First-principles data

When trigonal AcNiReO6 (No. 149) is calculated with r²SCAN+U shifted to the HSE06 gap, the index of refraction at 589 nm for light polarized perpendicular to the c-axis is 2.51 and the nc(589 nm) is 2.37. We ran r²SCAN+rVV10 shifted to the HSE06 gap on orthorhombic RaPb2Se3 (No. 71) and found that its n (E ∥ a, λ = 589 nm) is 3.71, its n (E ∥ b, λ = 589 nm) is 4.73 and its nc(589 nm) is 3.68. When C14H12CdO7 (Ima2) is calculated with r²SCAN+rVV10 shifted to the HSE06 gap, the n (E ∥ a, λ = 589 nm) is 2.03, the n (E ∥ b, λ = 589 nm) is 1.61 and the nc(589 nm) is 1.82. When monoclinic NaGdP4O12 (No. 14) is calculated with r²SCAN shifted to the HSE06 gap, the n (E ∥ b, λ = 589 nm) is 1.57, the n (E ∥ a, λ = 589 nm) is 1.57 and the refractive index at 589 nm normal to the ab plane is 1.60.